Calculations on a S-for-Se substitution in Cd2MgSeTe2 (C2, #5) (1 in 4) with DFT-r2SCAN yield a calculated maximum bandgap in the neighbourhood of the Fermi energy of 0.888 eV and a calculated gap between the highest occupied and lowest unoccupied levels of 0.888 eV.
With PET-MAD-S 1.6 (machine-learned potential), we obtain for an As-for-P substitution (next to 4 Al) in ordered Ga0.5Al2.5N2P (P3m1, #156) (1 in 8) an energy of substitution of 0.74 eV.